Relaxed structures from a DFT study of these cases, among others:
- the reaction HF(g) → HF(surface, split or whole) on hydroxylated bixbyite Y2O3(111), with 3.1 bridging OH per nm², after adsorbing 0.5 HF per nm²
- the removal of one surface atom as H2O(g) on hydroxylated bixbyite Y2O3(111), with 3.1 bridging OH per nm², after adsorbing 0.5 HF per nm²
- the reaction HF(g) → HF(surface, split or whole) on hydroxylated bixbyite Y2O3(111), with 3.1 bridging OH per nm², after adsorbing 1.0 HF per nm²
- the removal of one surface atom as H2O(g) on hydroxylated bixbyite Y2O3(111), with 3.1 bridging OH per nm², after adsorbing 1.0 HF per nm²
- the reaction HF(g) → HF(surface, split or whole) on hydroxylated bixbyite Y2O3(111), with 3.1 bridging OH per nm², after adsorbing 2.1 HF per nm²
- the removal of one surface atom as H2O(g) on hydroxylated bixbyite Y2O3(111), with 3.1 bridging OH per nm², after adsorbing 2.1 HF per nm²
- the reaction HF(g) → HF(surface, split or whole) on hydroxylated bixbyite Y2O3(111), with 3.1 bridging OH per nm², after adsorbing 3.1 HF per nm²
- the removal of one surface atom as YF3(g) on hydroxylated bixbyite Y2O3(111), with 3.1 bridging OH per nm², after adsorbing 3.1 HF per nm²

They can include metastable forms and reference structures, such as a clean host or a free molecule. Learned potentials proposed many of the starting structures, and made any amorphous part.

The surface at one coverage (FH13O78Y48), relaxed in r2SCAN+rVV10 with the first 49 atoms held:
140
Lattice="14.9658 0 0 -7.4829 12.9608 0 0 0 30" pbc="T T F"
H -1.825 3.313 2.002
H 5.525 9.718 2.001
H -3.696 12.884 2
H 0.259 6.599 2.153
H -1.896 9.438 2.152
H 1.63 9.884 2.155
O -1.912 3.443 2.949
O 5.454 9.577 2.948
O -3.539 12.894 2.947
O 0.044 6.606 3.089
O -1.782 9.615 3.089
O 1.737 9.692 3.09
O 3.625 6.319 3.573
O -3.821 6.657 3.573
O 0.195 12.936 3.573
O 10.947 0.073 3.771
O 9.253 3.141 3.771
O 2.074 3.438 3.77
O 5.58 3.372 3.772
O 7.615 6.438 3.772
O 9.425 9.44 3.77
Y -1.958 5.545 4.085
Y 3.656 8.487 4.086
Y -1.699 11.879 4.085
Y 3.739 2.058 4.239
Y 7.326 2.067 4.162
Y 11.31 2.204 4.24
Y 9.509 5.306 4.162
Y 5.612 5.577 4.162
Y 7.398 8.688 4.24
Y 1.765 5.472 4.426
Y -0.001 8.637 4.361
Y -3.624 8.691 4.426
Y 1.857 11.748 4.427
Y 0.221 2.395 4.503
Y -5.519 11.567 4.505
Y 5.295 11.95 4.504
O 1.839 0.818 4.775
O 13.335 1.179 4.775
O 7.274 10.954 4.776
O 5.481 0.798 5.087
O 11.531 4.343 5.086
O -0.263 4.528 5.118
O 5.435 7.81 5.087
O 3.69 10.464 5.118
O -3.429 10.92 5.118
O -1.657 7.545 5.301
O 1.773 7.75 5.301
O -0.12 10.617 5.302
O 7.575 2.321 6.295
O 5.716 5.236 6.297
O 9.173 5.418 6.304
O 11.043 1.937 6.477
O 3.646 2.433 6.475
O 7.764 8.586 6.48
O 2.053 5.142 6.638
O -4.047 8.62 6.649
O 1.991 12.156 6.638
O 0.237 2.157 6.74
O 5.485 12.072 6.746
O -5.724 11.665 6.762
Y 2.104 0.942 7.11
Y 13.11 1.343 7.137
Y 7.244 10.66 7.124
Y 5.613 1.343 7.19
Y 11.002 4.201 7.188
Y 5.834 7.411 7.173
Y 7.492 4.317 7.337
Y -3.69 10.785 7.349
Y 3.692 10.795 7.337
Y 9.146 1.24 7.448
Y 0.016 4.339 7.358
Y 3.987 4.431 7.475
Y 1.898 7.261 7.519
Y 9.328 7.318 7.505
Y -2.128 7.667 7.505
Y 0.23 10.962 7.53
O -0.231 6.515 7.92
O 1.928 9.493 7.944
O -1.691 9.872 7.928
O 4.031 0.006 8.024
O 12.947 3.491 8.022
O 5.44 9.452 7.999
O 7.199 0.112 8.19
O 11.249 6.196 8.188
O 3.985 6.666 8.161
O 5.809 3.228 8.383
O 9.279 3.404 8.38
O 7.385 6.32 8.392
O 1.666 1.127 9.339
O 13.211 0.863 9.359
O 7.554 10.867 9.378
O 9.589 0.865 9.54
O 0.306 4.197 9.584
O 3.485 4.254 9.574
O 9.353 7.885 9.634
O -3.869 10.618 9.588
O 3.704 11.11 9.579
O -1.98 7.773 9.737
O 1.749 7.319 9.761
O 0.229 10.814 9.799
Y -1.708 3.193 10.232
Y -0.243 6.399 10.192
Y 2.021 9.487 10.201
Y -1.779 9.86 10.209
Y 5.493 9.934 10.152
Y -4.001 12.902 10.232
Y 7.724 0.023 10.388
Y 3.695 6.385 10.414
Y -3.763 6.586 10.418
Y -7.398 12.903 10.368
Y 9.393 3.058 10.53
Y 5.469 3.318 10.531
Y 7.684 6.519 10.512
Y 11.369 0.186 10.572
Y 1.977 3.105 10.594
Y -5.647 9.883 10.621
O 7.382 2.2 10.921
O -2.073 5.242 10.873
O 9.373 5.253 10.916
O 5.77 5.488 10.934
O 4.013 8.552 10.889
O 3.862 1.933 11.091
O 11.384 2.35 11.084
O -1.896 12.151 11.189
F 0.003 8.623 11.344
O -5.664 11.977 11.34
O 7.244 8.683 11.403
O -0.022 2.047 11.559
O 5.724 11.896 11.57
O -3.901 8.657 11.734
O 2.152 5.134 11.794
O 2.02 12.304 11.798
H -2.027 12.459 12.092
H 6.83 8.603 12.27
H -0.192 2.029 12.504
H 5.825 11.722 12.509
H 2.03 5.298 12.731
H -3.717 8.655 12.676
H 1.939 12.132 12.738

The surface at one coverage (F2H14O78Y48), relaxed in r2SCAN+rVV10 with the first 49 atoms held:
142
Lattice="14.9658 0 0 -7.4829 12.9608 0 0 0 30" pbc="T T F"
H -1.825 3.313 2.002
H 5.525 9.718 2.001
H -3.696 12.884 2
H 0.259 6.599 2.153
H -1.896 9.438 2.152
H 1.63 9.884 2.155
O -1.912 3.443 2.949
O 5.454 9.577 2.948
O -3.539 12.894 2.947
O 0.044 6.606 3.089
O -1.782 9.615 3.089
O 1.737 9.692 3.09
O 3.625 6.319 3.573
O -3.821 6.657 3.573
O 0.195 12.936 3.573
O 10.947 0.073 3.771
O 9.253 3.141 3.771
O 2.074 3.438 3.77
O 5.58 3.372 3.772
O 7.615 6.438 3.772
O 9.425 9.44 3.77
Y -1.958 5.545 4.085
Y 3.656 8.487 4.086
Y -1.699 11.879 4.085
Y 3.739 2.058 4.239
Y 7.326 2.067 4.162
Y 11.31 2.204 4.24
Y 9.509 5.306 4.162
Y 5.612 5.577 4.162
Y 7.398 8.688 4.24
Y 1.765 5.472 4.426
Y -0.001 8.637 4.361
Y -3.624 8.691 4.426
Y 1.857 11.748 4.427
Y 0.221 2.395 4.503
Y -5.519 11.567 4.505
Y 5.295 11.95 4.504
O 1.839 0.818 4.775
O 13.335 1.179 4.775
O 7.274 10.954 4.776
O 5.481 0.798 5.087
O 11.531 4.343 5.086
O -0.263 4.528 5.118
O 5.435 7.81 5.087
O 3.69 10.464 5.118
O -3.429 10.92 5.118
O -1.657 7.545 5.301
O 1.773 7.75 5.301
O -0.12 10.617 5.302
O 7.586 2.315 6.308
O 5.689 5.251 6.298
O 9.179 5.41 6.293
O 11.036 1.943 6.472
O 3.649 2.429 6.495
O 7.76 8.584 6.482
O 2.055 5.158 6.644
O -4.055 8.587 6.624
O 2.013 12.15 6.644
O -5.746 11.653 6.73
O 0.236 2.161 6.757
O 5.471 12.075 6.756
Y 2.098 0.922 7.108
Y 13.088 1.354 7.125
Y 7.239 10.67 7.12
Y 5.617 1.342 7.241
Y 11.001 4.199 7.178
Y 5.833 7.427 7.193
Y 7.489 4.334 7.314
Y 0.006 4.364 7.327
Y -3.737 10.745 7.324
Y 3.692 10.765 7.348
Y 9.164 1.231 7.482
Y 3.981 4.413 7.486
Y 1.889 7.285 7.533
Y 9.327 7.298 7.481
Y -2.13 7.657 7.501
Y 0.197 10.963 7.502
O -0.21 6.545 7.925
O 1.872 9.509 7.948
O -1.742 9.857 7.931
O -3.484 12.89 7.9
O -2.01 3.509 7.993
O 5.46 9.461 8.037
O 7.272 0.104 8.128
O 11.265 6.173 8.173
O 3.974 6.64 8.223
O 5.829 3.317 8.368
O 9.274 3.416 8.395
O 7.385 6.335 8.385
O 13.046 0.948 9.346
O 7.64 10.971 9.347
O 1.805 1.08 9.386
O 0.286 4.259 9.54
O 9.556 0.925 9.647
O 3.466 4.122 9.628
O 9.453 7.861 9.582
O -3.952 10.691 9.595
O 3.618 11.004 9.589
O -1.979 7.745 9.739
F 5.435 1.08 9.753
O 1.768 7.391 9.794
O 0.121 10.85 9.77
Y -3.91 12.858 10.108
Y -1.62 3.189 10.206
Y -0.237 6.417 10.211
Y 1.894 9.616 10.216
Y -1.861 9.835 10.219
Y 5.694 9.999 10.236
Y 7.569 0.086 10.346
Y 14.839 0.064 10.449
Y 3.62 6.248 10.393
Y -3.77 6.563 10.406
Y 9.323 3.102 10.533
Y 5.475 3.295 10.502
Y 7.626 6.593 10.528
Y 1.746 3.064 10.635
Y 9.173 9.751 10.571
Y 3.877 12.912 10.613
O -2.075 5.212 10.901
O 9.364 5.275 10.947
O 5.705 5.461 10.908
O 7.419 2.314 11.06
O 7.254 8.681 11.107
O 3.979 8.527 11.179
O -0.083 2.08 11.333
O 5.696 11.891 11.34
O 11.354 2.316 11.409
F -0.041 8.668 11.361
O -1.976 11.957 11.39
O 3.686 1.992 11.577
O -5.668 11.987 11.552
O 1.956 5.183 11.742
O -3.885 8.684 11.689
O 1.905 12.007 11.698
H 4.285 8.514 12.093
H 11.566 2.622 12.297
H -2.058 11.946 12.347
H 3.763 1.802 12.515
H -5.636 12.162 12.496
H -3.726 8.662 12.636
H 1.803 11.873 12.643
H 1.826 5.343 12.679

The surface at one coverage (F2H14O78Y48), relaxed in r2SCAN+rVV10 with the first 49 atoms held:
142
Lattice="14.9658 0 0 -7.4829 12.9608 0 0 0 30" pbc="T T F"
H -1.825 3.313 2.002
H 5.525 9.718 2.001
H -3.696 12.884 2
H 0.259 6.599 2.153
H -1.896 9.438 2.152
H 1.63 9.884 2.155
O -1.912 3.443 2.949
O 5.454 9.577 2.948
O -3.539 12.894 2.947
O 0.044 6.606 3.089
O -1.782 9.615 3.089
O 1.737 9.692 3.09
O 3.625 6.319 3.573
O -3.821 6.657 3.573
O 0.195 12.936 3.573
O 10.947 0.073 3.771
O 9.253 3.141 3.771
O 2.074 3.438 3.77
O 5.58 3.372 3.772
O 7.615 6.438 3.772
O 9.425 9.44 3.77
Y -1.958 5.545 4.085
Y 3.656 8.487 4.086
Y -1.699 11.879 4.085
Y 3.739 2.058 4.239
Y 7.326 2.067 4.162
Y 11.31 2.204 4.24
Y 9.509 5.306 4.162
Y 5.612 5.577 4.162
Y 7.398 8.688 4.24
Y 1.765 5.472 4.426
Y -0.001 8.637 4.361
Y -3.624 8.691 4.426
Y 1.857 11.748 4.427
Y 0.221 2.395 4.503
Y -5.519 11.567 4.505
Y 5.295 11.95 4.504
O 1.839 0.818 4.775
O 13.335 1.179 4.775
O 7.274 10.954 4.776
O 5.481 0.798 5.087
O 11.531 4.343 5.086
O -0.263 4.528 5.118
O 5.435 7.81 5.087
O 3.69 10.464 5.118
O -3.429 10.92 5.118
O -1.657 7.545 5.301
O 1.773 7.75 5.301
O -0.12 10.617 5.302
O 7.554 2.295 6.291
O 5.676 5.25 6.296
O 9.149 5.396 6.31
O 11.03 1.912 6.496
O 3.643 2.432 6.472
O 7.769 8.588 6.477
O 2.077 5.175 6.627
O -4.06 8.636 6.636
O 0.281 2.155 6.726
O -5.722 11.673 6.74
O 1.977 12.134 6.656
O 5.482 12.067 6.759
Y 2.097 0.934 7.093
Y 13.113 1.35 7.083
Y 7.251 10.664 7.108
Y 5.62 1.351 7.179
Y 5.846 7.428 7.187
Y 10.997 4.151 7.31
Y 7.464 4.322 7.321
Y 0.046 4.359 7.324
Y -3.715 10.762 7.339
Y 3.69 10.77 7.348
Y 9.138 1.226 7.48
Y 3.978 4.423 7.46
Y 1.914 7.303 7.515
Y 9.333 7.296 7.474
Y -2.114 7.659 7.502
Y 0.181 10.95 7.531
O -1.896 3.465 7.834
O 1.875 9.517 7.946
O 4.04 0.015 8.022
O 11.271 6.234 8.025
O -0.165 6.552 7.952
O 5.475 9.462 8.028
O -1.744 9.835 7.972
O 7.2 0.114 8.214
O 3.991 6.677 8.209
O 5.761 3.23 8.386
O 9.113 3.338 8.353
O 7.378 6.334 8.395
O 7.657 10.948 9.333
O 13.105 0.991 9.369
O 1.636 1.087 9.355
O 9.647 0.875 9.618
O 0.192 4.211 9.592
O 3.389 4.237 9.56
O -3.979 10.658 9.558
O 3.647 10.98 9.585
O 11.299 4.107 9.714
O 9.519 7.738 9.651
O 1.801 7.417 9.795
O -2.017 7.613 9.795
O 0.13 10.787 9.801
Y -1.784 3.181 10.069
Y -4.002 12.902 10.146
Y -0.119 6.459 10.229
Y 1.921 9.626 10.227
Y 5.715 9.954 10.228
Y 11.136 6.231 10.252
Y -1.925 9.777 10.264
Y 7.713 0.03 10.379
Y 3.651 6.277 10.383
Y 7.371 12.913 10.363
Y 9.464 3.124 10.478
Y 5.469 3.279 10.534
Y 1.893 3.056 10.566
Y 7.595 6.569 10.56
Y 9.252 9.688 10.592
Y 3.912 12.881 10.626
O 7.366 2.181 10.903
O 5.664 5.457 10.942
O 3.805 1.917 11.083
O 9.213 5.251 11.101
O 7.283 8.676 11.107
O -1.944 12.177 11.14
O 4.003 8.536 11.206
O 5.734 11.855 11.326
O -1.81 5.274 11.428
F -0.033 8.601 11.377
F 11.393 2.055 11.518
O -5.719 11.978 11.53
O -0.07 2.034 11.557
O 1.952 5.188 11.714
O 1.984 11.921 11.708
O -3.754 9.132 11.779
H -2.08 12.467 12.049
H 4.312 8.512 12.118
H -1.811 5.162 12.381
H -0.33 2.019 12.481
H -5.625 12.119 12.476
H 1.869 5.338 12.659
H -3.622 8.853 12.687
H 1.894 11.817 12.659

The surface at one coverage (F4H16O78Y48), relaxed in r2SCAN+rVV10 with the first 49 atoms held:
146
Lattice="14.9658 0 0 -7.4829 12.9608 0 0 0 30" pbc="T T F"
H -1.825 3.313 2.002
H 5.525 9.718 2.001
H -3.696 12.884 2
H 0.259 6.599 2.153
H -1.896 9.438 2.152
H 1.63 9.884 2.155
O -1.912 3.443 2.949
O 5.454 9.577 2.948
O -3.539 12.894 2.947
O 0.044 6.606 3.089
O -1.782 9.615 3.089
O 1.737 9.692 3.09
O 3.625 6.319 3.573
O -3.821 6.657 3.573
O 0.195 12.936 3.573
O 10.947 0.073 3.771
O 9.253 3.141 3.771
O 2.074 3.438 3.77
O 5.58 3.372 3.772
O 7.615 6.438 3.772
O 9.425 9.44 3.77
Y -1.958 5.545 4.085
Y 3.656 8.487 4.086
Y -1.699 11.879 4.085
Y 3.739 2.058 4.239
Y 7.326 2.067 4.162
Y 11.31 2.204 4.24
Y 9.509 5.306 4.162
Y 5.612 5.577 4.162
Y 7.398 8.688 4.24
Y 1.765 5.472 4.426
Y -0.001 8.637 4.361
Y -3.624 8.691 4.426
Y 1.857 11.748 4.427
Y 0.221 2.395 4.503
Y -5.519 11.567 4.505
Y 5.295 11.95 4.504
O 1.839 0.818 4.775
O 13.335 1.179 4.775
O 7.274 10.954 4.776
O 5.481 0.798 5.087
O 11.531 4.343 5.086
O -0.263 4.528 5.118
O 5.435 7.81 5.087
O 3.69 10.464 5.118
O -3.429 10.92 5.118
O -1.657 7.545 5.301
O 1.773 7.75 5.301
O -0.12 10.617 5.302
O 7.561 2.302 6.301
O 5.669 5.253 6.295
O 9.177 5.401 6.302
O 11.045 1.93 6.496
O 3.641 2.417 6.502
O 7.754 8.604 6.489
O 2.074 5.191 6.642
O -4.044 8.585 6.622
O 0.317 2.278 6.687
O -5.679 11.563 6.69
O 5.375 12.049 6.704
O 1.991 12.142 6.65
Y 2.04 0.882 7.104
Y 13.173 1.32 7.107
Y 7.244 10.755 7.12
Y 5.588 1.339 7.231
Y 11.015 4.158 7.245
Y 5.847 7.425 7.176
Y 7.475 4.326 7.302
Y 0.027 4.383 7.311
Y -3.721 10.726 7.314
Y 3.681 10.777 7.329
Y 9.149 1.24 7.464
Y 3.971 4.4 7.48
Y 1.922 7.313 7.516
Y 9.316 7.303 7.452
Y -2.116 7.638 7.496
Y 0.186 10.959 7.509
F -0.009 0.043 7.913
O -1.92 3.452 7.929
O -0.154 6.587 7.945
O -3.494 12.872 7.919
O 1.875 9.537 7.975
O 5.457 9.453 8.034
O -1.731 9.808 7.971
O 7.253 0.099 8.138
O 11.261 6.214 8.115
O 3.991 6.651 8.234
O 5.805 3.312 8.373
O 9.181 3.379 8.375
O 7.376 6.331 8.39
O 12.916 0.969 9.427
O 1.905 1.154 9.438
O 7.615 10.837 9.422
O 3.432 4.143 9.636
O 0.194 4.29 9.589
O 9.457 7.8 9.602
O -3.955 10.654 9.614
O 3.697 11.005 9.63
O 9.545 0.91 9.651
F 5.432 1.075 9.78
F 11.308 4.167 9.783
O 1.809 7.443 9.8
O -1.983 7.627 9.781
O 0.108 10.841 9.786
Y -3.883 12.836 10.112
Y -0.018 0.111 10.167
Y -1.691 3.13 10.173
Y -0.106 6.473 10.222
Y 1.907 9.664 10.231
Y -1.873 9.768 10.228
Y 5.709 9.896 10.168
Y 7.534 0.101 10.336
Y 11.107 6.471 10.335
Y 3.636 6.25 10.381
Y 9.366 3.148 10.532
Y 5.48 3.286 10.507
Y 7.579 6.568 10.549
Y 11.263 0.002 10.592
Y 1.728 3.092 10.642
Y 9.183 9.702 10.596
O 5.671 5.452 10.946
O 7.424 2.316 11.049
O 9.257 5.307 11.083
O 4.022 8.51 11.202
O 7.232 8.651 11.169
O -0.102 2.022 11.255
O -1.867 5.28 11.406
F -0.028 8.651 11.375
O -1.983 11.921 11.395
O 5.756 11.89 11.491
O -5.727 11.995 11.496
O 3.682 2.042 11.622
O 11.291 2.155 11.62
O 1.857 5.27 11.715
O -3.885 8.628 11.691
O 1.91 11.926 11.697
H 4.393 8.442 12.089
H -1.806 5.197 12.361
H 6.023 11.783 12.407
H -2.062 11.907 12.352
H -5.707 12.299 12.407
H 11.461 2.33 12.549
H 3.8 1.865 12.558
H -3.723 8.568 12.636
H 1.762 11.824 12.64
H 1.799 5.439 12.659

The surface at one coverage (F6H18O78Y48), relaxed in r2SCAN+rVV10 with the first 49 atoms held:
150
Lattice="14.9658 0 0 -7.4829 12.9608 0 0 0 30" pbc="T T F"
H -1.825 3.313 2.002
H 5.525 9.718 2.001
H -3.696 12.884 2
H 0.259 6.599 2.153
H -1.896 9.438 2.152
H 1.63 9.884 2.155
O -1.912 3.443 2.949
O 5.454 9.577 2.948
O -3.539 12.894 2.947
O 0.044 6.606 3.089
O -1.782 9.615 3.089
O 1.737 9.692 3.09
O 3.625 6.319 3.573
O -3.821 6.657 3.573
O 0.195 12.936 3.573
O 10.947 0.073 3.771
O 9.253 3.141 3.771
O 2.074 3.438 3.77
O 5.58 3.372 3.772
O 7.615 6.438 3.772
O 9.425 9.44 3.77
Y -1.958 5.545 4.085
Y 3.656 8.487 4.086
Y -1.699 11.879 4.085
Y 3.739 2.058 4.239
Y 7.326 2.067 4.162
Y 11.31 2.204 4.24
Y 9.509 5.306 4.162
Y 5.612 5.577 4.162
Y 7.398 8.688 4.24
Y 1.765 5.472 4.426
Y -0.001 8.637 4.361
Y -3.624 8.691 4.426
Y 1.857 11.748 4.427
Y 0.221 2.395 4.503
Y -5.519 11.567 4.505
Y 5.295 11.95 4.504
O 1.839 0.818 4.775
O 13.335 1.179 4.775
O 7.274 10.954 4.776
O 5.481 0.798 5.087
O 11.531 4.343 5.086
O -0.263 4.528 5.118
O 5.435 7.81 5.087
O 3.69 10.464 5.118
O -3.429 10.92 5.118
O -1.657 7.545 5.301
O 1.773 7.75 5.301
O -0.12 10.617 5.302
O 7.559 2.301 6.297
O 5.671 5.253 6.304
O 9.191 5.415 6.299
O 11.056 1.941 6.504
O 3.641 2.429 6.51
O 7.747 8.596 6.503
O 2.061 5.166 6.64
O -4.033 8.591 6.627
O 1.979 12.162 6.628
O 0.297 2.261 6.688
O -5.676 11.552 6.697
O 5.377 12.077 6.697
Y 2.04 0.887 7.11
Y 13.186 1.312 7.115
Y 7.228 10.741 7.12
Y 5.58 1.334 7.235
Y 11.006 4.176 7.234
Y 5.83 7.436 7.228
Y 7.482 4.323 7.278
Y 0.034 4.377 7.301
Y -3.698 10.742 7.308
Y 3.669 10.797 7.304
Y 9.152 1.245 7.458
Y 3.978 4.426 7.492
Y 1.914 7.326 7.502
Y 9.319 7.322 7.459
Y -2.101 7.641 7.502
Y 0.19 10.971 7.503
O -1.931 3.474 7.923
O -3.522 12.892 7.933
O -0.144 6.56 7.975
O 5.409 9.508 7.956
O 1.871 9.555 7.972
O -1.702 9.799 7.95
F -7.469 12.953 7.954
O 7.264 0.113 8.137
O 11.247 6.241 8.138
O 3.928 6.636 8.139
O 5.815 3.313 8.394
O 9.182 3.387 8.366
O 7.428 6.279 8.39
O 1.867 1.277 9.44
O 7.541 10.71 9.447
O 12.989 1.026 9.475
O 9.584 0.935 9.64
O 0.192 4.205 9.59
O 9.396 7.862 9.644
O -3.866 10.638 9.587
O 3.729 11.069 9.578
O 3.541 4.249 9.727
F 5.45 1.044 9.787
F 11.311 4.185 9.761
O 1.844 7.47 9.806
O -1.958 7.628 9.785
O 0.098 10.87 9.783
F 5.631 7.62 9.954
Y -1.736 3.161 10.112
Y 5.564 9.86 10.139
Y 1.906 9.711 10.249
Y -1.838 9.779 10.226
Y -3.931 12.835 10.174
Y -7.38 12.908 10.196
Y 7.562 0.091 10.345
Y -0.071 6.467 10.252
Y 11.127 6.518 10.341
Y 3.65 6.408 10.393
Y 5.522 3.162 10.518
Y 9.375 3.158 10.513
Y 7.681 6.652 10.496
Y 11.302 0.03 10.589
Y 1.837 3.196 10.611
Y -5.642 9.894 10.646
O 7.463 2.285 11.059
O 9.28 5.332 11.051
O 5.951 5.241 11.27
O -5.683 12.018 11.257
O -1.882 5.274 11.385
F -0.006 8.658 11.355
O 3.789 9.012 11.404
O -1.977 11.928 11.41
O -0.072 2.035 11.492
O 5.78 11.908 11.487
O 3.708 2.064 11.618
O 11.338 2.202 11.612
O 1.636 5.302 11.647
O 7.44 8.766 11.627
O -3.818 8.666 11.685
O 1.912 12.002 11.666
H 5.51 5.599 12.063
H 3.889 8.4 12.149
H -1.758 5.222 12.336
H -0.269 1.891 12.421
H 5.991 11.682 12.397
H -2.081 11.893 12.364
H 3.771 1.819 12.545
H 11.423 2.41 12.546
H 2.014 5.631 12.47
F 4.053 6.558 12.546
H -3.646 8.618 12.629
H 7.188 8.723 12.553
H 1.813 11.793 12.598

The surface at one coverage (F8H20O78Y48), relaxed in r2SCAN+rVV10 with the first 49 atoms held:
154
Lattice="14.9658 0 0 -7.4829 12.9608 0 0 0 30" pbc="T T F"
H -1.825 3.313 2.002
H 5.525 9.718 2.001
H -3.696 12.884 2
H 0.259 6.599 2.153
H -1.896 9.438 2.152
H 1.63 9.884 2.155
O -1.912 3.443 2.949
O 5.454 9.577 2.948
O -3.539 12.894 2.947
O 0.044 6.606 3.089
O -1.782 9.615 3.089
O 1.737 9.692 3.09
O 3.625 6.319 3.573
O -3.821 6.657 3.573
O 0.195 12.936 3.573
O 10.947 0.073 3.771
O 9.253 3.141 3.771
O 2.074 3.438 3.77
O 5.58 3.372 3.772
O 7.615 6.438 3.772
O 9.425 9.44 3.77
Y -1.958 5.545 4.085
Y 3.656 8.487 4.086
Y -1.699 11.879 4.085
Y 3.739 2.058 4.239
Y 7.326 2.067 4.162
Y 11.31 2.204 4.24
Y 9.509 5.306 4.162
Y 5.612 5.577 4.162
Y 7.398 8.688 4.24
Y 1.765 5.472 4.426
Y -0.001 8.637 4.361
Y -3.624 8.691 4.426
Y 1.857 11.748 4.427
Y 0.221 2.395 4.503
Y -5.519 11.567 4.505
Y 5.295 11.95 4.504
O 1.839 0.818 4.775
O 13.335 1.179 4.775
O 7.274 10.954 4.776
O 5.481 0.798 5.087
O 11.531 4.343 5.086
O -0.263 4.528 5.118
O 5.435 7.81 5.087
O 3.69 10.464 5.118
O -3.429 10.92 5.118
O -1.657 7.545 5.301
O 1.773 7.75 5.301
O -0.12 10.617 5.302
O 7.569 2.307 6.319
O 5.682 5.248 6.321
O 9.168 5.388 6.308
O 11.058 1.927 6.497
O 3.618 2.413 6.49
O 7.755 8.612 6.484
O 2.049 5.169 6.635
O -4.037 8.607 6.626
O 1.989 12.157 6.636
O 0.303 2.26 6.696
O -5.667 11.57 6.697
O 5.378 12.072 6.695
Y 2.036 0.891 7.117
Y 13.175 1.315 7.11
Y 7.236 10.743 7.106
Y 5.599 1.324 7.211
Y 11.015 4.173 7.222
Y 5.838 7.441 7.223
Y 0.027 4.373 7.32
Y -3.703 10.747 7.308
Y 3.677 10.797 7.321
Y 7.473 4.316 7.407
Y 9.319 7.31 7.432
Y 9.157 1.237 7.483
Y 3.959 4.415 7.464
Y 1.9 7.326 7.491
Y -2.102 7.641 7.496
Y 0.189 10.951 7.479
O -1.932 3.464 7.932
F 7.485 12.951 7.934
O -0.152 6.558 7.964
O 5.445 9.521 7.97
O 1.875 9.557 7.953
O -1.735 9.806 7.953
O -3.488 12.909 7.965
O 7.265 0.077 8.133
O 11.249 6.251 8.121
O 3.92 6.632 8.158
O 5.702 3.247 8.334
O 7.45 6.36 8.342
O 9.255 3.352 8.353
O 12.989 0.996 9.458
O 1.867 1.188 9.492
O 7.61 10.725 9.465
O 0.192 4.221 9.623
O 9.387 7.823 9.649
O -3.927 10.689 9.609
O 3.734 11.008 9.623
O 9.485 0.966 9.72
F 11.291 4.226 9.732
O 3.563 4.259 9.733
O 0.073 10.814 9.737
F 5.588 1.1 9.837
O 1.833 7.493 9.758
O -1.946 7.632 9.771
F 5.672 7.578 9.911
F 7.375 4.291 9.988
Y -1.763 3.157 10.142
Y 5.606 9.839 10.15
Y -3.838 12.911 10.148
Y 1.893 9.705 10.249
Y -1.857 9.76 10.231
Y 7.461 12.953 10.155
Y -0.058 6.47 10.257
Y 11.168 6.512 10.349
Y 0.093 12.908 10.349
Y 3.645 6.46 10.366
Y 5.439 3.265 10.471
Y 9.393 3.256 10.513
Y 7.696 6.529 10.491
Y -5.644 9.78 10.597
Y 11.266 0.022 10.671
Y 1.823 3.187 10.697
O 9.411 5.41 11.206
O -0.199 1.95 11.417
O -1.861 5.311 11.379
F -0.019 8.653 11.352
O 3.808 8.714 11.412
O 5.907 11.766 11.417
O -1.96 11.89 11.385
O 3.862 1.94 11.532
O 7.481 2.128 11.534
O 11.331 2.365 11.499
O -5.657 12.013 11.489
O 5.537 5.399 11.564
O 1.817 5.523 11.599
O 7.473 8.668 11.61
O 1.766 11.764 11.591
O -3.786 8.695 11.661
H 0.079 2.097 12.331
H -1.887 5.155 12.326
H -2.041 11.945 12.34
H 5.543 12.01 12.283
H 11.441 2.009 12.39
H 3.419 2.103 12.38
H 3.792 8.831 12.366
H -5.699 12.311 12.401
H 7.468 2.058 12.492
H 1.794 5.21 12.51
H 5.484 5.419 12.524
H 7.238 8.727 12.539
H 2.116 11.922 12.476
H -3.622 8.61 12.604
F 1.814 3.007 12.849
F 3.959 12.926 12.817
